First-principles data

Crystal	Space group	System	Functional	Computed band-gap energy [eV]	measured
Li2AgCl3	Immm	-	r2SCAN	3.2	-
MgZnO2	P-6m2	at 8 gigapascals	HSE06	3.0	Mg0.5Zn0.5O (alloy): band gap 4.5 eV (film, metastable solid solution)
Ti3MgC	Pm-3m	on the lattice of Ti3AlC	LAK	0.0	-
WVS2Se2	P3m1	-	r2SCAN+D3(BJ)	0.0	-